Task: estimate the r²SCAN result for cubic GaLi₂Mg (space group F-43m, #216).
Answer: plasma energy (minimum over polarisation directions) 6.42 eV, principal plasma energy ratio ħω_p,mid/ħω_p,max 1, solar absorption efficiency of a flat surface 32 %, visible light transmittance of a film 10 nm thick 39 %, plasmonic quality factor −ε1/ε2 at 633 nm 0.00 and R(633 nm) 14 %

Task: estimate the r2SCAN+rVV10, from the Fermi surface result for trigonal Bi₃Te (space group P-3m1, #164).
Answer: average unscreened plasma frequency 3.66 eV

Q: What does r²SCAN give for a tetragonal GaLiMg(101) slab (space group P4/nmm, #129)?
A: The surface energy per unit area is 0.60 J/m^2.

Q: What does r2SCAN, static, by perturbation theory give for SrHfV2WO11 (space group Cc)?
A: The powder average of the second-order non-linear coefficient d at zero frequency is 4.36 pm/V and the largest zero-frequency second-harmonic coefficient d for co-polarized fields is 6.83 pm/V.

Task: estimate the AMSET without the carriers' screening of phonons (r2SCAN's bands fitted to HSE06's, with spin-orbit coupling) result for monoclinic CuLaSeTe (space group P2₁/c, #14).
Answer: Fröhlich scattering fraction for holes in the impurity-free crystal at 600 K 100 %, p-type power factor anisotropy at 600 K (AMSET, best-axis peak over worst-axis value at the same doping) 1.1, peak thermoelectric power factor (PF) for holes along the most favorable axis calculated with AMSET at 600 K 8.5 μW/(cm K²), p-type conductivity at p = 10¹⁹ cm⁻³ and 600 K (AMSET) 44 S/cm and μp from AMSET at 600 K and 10¹⁹ holes/cm³ 28 cm²/(V s)

Q: What does r²SCAN give for a monoclinic LaO₉V₃(101) slab (space group P2₁/m, #11)?
A: The surface energy per unit area is 0.53 J/m^2.

Task: estimate the Boltzmann equation in PET-MAD, on a structure that the potential relaxed and DFT didn't result for Zn2TeSe (space group P-4m2) (temperature: 300).
Answer: wave-like tunneling fraction of κL at 300 K from the Boltzmann transport equation with a machine learning potential 0.40 %, 4ph share of the total scattering rate of heat-carrying phonons at 300 K (phonon BTE with an ML potential) 14.1 %, MFP below which phonons contribute 50% of κ_lat at 300 K (ML potential, BTE) 192.5 nm, phonon thermal conductivity along a at 300 K from the BTE with MLIP force constants 15.64 W/m·K, MLIP-based phonon thermal conductivity in the b direction at 300 K from Boltzmann transport theory 15.64 W/m·K and κL along c at 300 K (MLIP-BTE) 15.07 W/m·K

Q: What does r2SCAN+U give for tetragonal Cr₂O₆Tc (space group P4₂/mnm, #136)?
A: The calculated density is 5.43 g/cm^3, the E_compound − E_competing phases is -14 meV/atom and the DOS at the Fermi level is 0.16 per eV per atom.

Q: What does r²SCAN give for FeCo2Ni3Pt3 (space group Pmmm)?
A: The calculated density is 13.73 g/cm^3, the E_compound − E_competing phases is 12 meV/atom, the cohesive energy is 5.19 eV atom⁻¹ and the DOS at the Fermi level is 0.63 per eV per atom.

Task: estimate the HSE06 with spin-orbit coupling result for orthorhombic tin telluride (space group Pnma, #62).
Answer: computed E_gap 0.37 eV
Measurements on SnTe (NaCl type, Fm-3m) find a band gap of 0.18 eV (at L).

Q: What does r2SCAN+rVV10 give for tetragonal BaBiMgSn (space group P4/nmm, #129)?
A: The calculated density is 6.06 g/cm^3, the cohesive energy is 3.17 eV atom⁻¹ and the DOS at the Fermi level is 0.325 per eV per atom.

Task: estimate the r²SCAN result for trigonal AlAsO₆Sn (space group P312, #149).
Answer: bulk modulus K 228 GPa

Q: What does r²SCAN give for tetragonal vanadium pentoxide (space group P4/nmm, #129)?
A: The bulk modulus K is 54 GPa.
In the lab, V2O5 (Pmmn) shows a bulk modulus of 50 GPa.

Q: What does r2SCAN+rVV10 give for hexagonal SbSc₂Te (space group P6₃/mmc, #194)?
A: The shear modulus μ is 43 GPa and the Young modulus is 107 GPa.

Q: What does r2SCAN+rVV10 give for orthorhombic Te₅Y₃ (space group Pmmm, #47)?
A: The computed E_gap is 0.00 eV.

Task: estimate the HSE result for monoclinic Ba₃C₄N₂ (space group P2₁/c, #14).
Answer: computed E_gap 2.95 eV